Computed values

With DFT-r2SCAN, we obtain for Co2NiAl [P4/mmm, #123] a density of states within about 0.2 eV of the Fermi level of 0.648 states/eV per atom, a mean Fermi velocity of 2.561 10⁵ m/s, a spin polarisation near the Fermi level of -63.72 % and a largest spin moment on one atom of 1.686 μB.
With DFT-HSE06, we obtain for La2Ir2Zn [Immm, #71] (lattice parameters set to La2Ni2Zn values) a density of states within about 0.2 eV of the Fermi level of 0.575 states/eV per atom.
With SCAN+rVV10, we obtain for InAl3N2As2 [Cm, #8] a density of states within about 0.2 eV of the Fermi level of 0.090 states/eV per atom.
With OFR2, we obtain for La2Pd3NiAl2 [P3m1, #156] a density of states within about 0.2 eV of the Fermi level of 0.598 states/eV per atom.
Calculations on CoNiCuAl2 [P3m1, #156] with DFT-PBEsol yield a density of states within about 0.2 eV of the Fermi level of 0.572 states/eV per atom, a shear modulus (Hill average) of 60.83 GPa, a Young's modulus (Hill average) of 160.9 GPa, an elastic constant C11 of 243.2 GPa, an elastic constant C12 of 126.0 GPa and an elastic constant C13 of 76.35 GPa.
Calculations on In2NAs [R3m, #160] with DFT-PBEsol yield a density of states within about 0.2 eV of the Fermi level of 0.181 states/eV per atom, a mean Fermi velocity of 4.128 10⁵ m/s, a Drude plasma energy (mean over directions) of 2.147 eV, a Drude plasma energy (in the basal plane) of 2.379 eV, a Drude plasma energy (along c) of 1.585 eV and a resistivity times mean free path, ρλ (mean over directions) of 49.71 10⁻¹⁶ Ω m².
With DFT-HSE06, we obtain for In2Al2N3Sb [Pm, #6] (biaxially strained by +1.5% in the (100) plane) a density of states within about 0.2 eV of the Fermi level of 0.077 states/eV per atom, an energy relative to the unstrained cell of 4.883 meV/atom and a mean in-plane stress, positive in tension of 3.175 GPa.
Calculations on Au3In4 [Cmmm, #65] with TPSS yield a density of states within about 0.2 eV of the Fermi level of 0.363 states/eV per atom.
Calculations on MnCo2Sn3 [Cmmm, #65] with DFT (LDA) yield a density of states within about 0.2 eV of the Fermi level of 0.716 states/eV per atom, a spin polarisation near the Fermi level of -12.99 % and a largest spin moment on one atom of 2.599 μB.
With DFT (LDA), we obtain for ZrGeSb [P4/nmm, #129] (uniaxial [001] strain of +2%) a density of states within about 0.2 eV of the Fermi level of 0.352 states/eV per atom, an energy relative to the unstrained cell of 4.926 meV/atom and a uniaxial stress, positive in tension of 3.741 GPa.
With DFT-r2SCAN, we obtain for MAX-phase V2CGe a density of states within about 0.2 eV of the Fermi level of 0.607 states/eV per atom.
Calculations on MgCoB [P4/nmm, #129] with MS-PBEl yield a density of states within about 0.2 eV of the Fermi level of 0.220 states/eV per atom.